Within r2SCAN+rVV10, CuInNpSe₃ [Cmcm, No. 63] is found to have a largest sphere-integrated spin magnetisation of 3.10 μB and an energy of the most stable non-altermagnetic spin configuration with respect to the most stable altermagnetic one of -5.4 meV per magnetic atom.
Tl₄SmDy₃S₈ [R3̄m, No. 166] was studied in r2SCAN+rVV10, where its volume equals 25.9 A^3/atom.
Within r²SCAN, Nb3Fe8Pt [P3m1] is found to have a D(EF) of 1.02 per eV per atom.
Sc₂Mg₃Cu₂ [Cmmm, No. 65] was studied in r²SCAN (remark: elastically unstable), where its elastic constant C11 equals 87.1 GPa, its elastic constant C12 equals 52.8 GPa, its elastic constant C13 equals 53.3 GPa, its elastic constant C22 equals 97.9 GPa, its elastic constant C23 equals 18.2 GPa and its elastic constant C33 equals 78.9 GPa.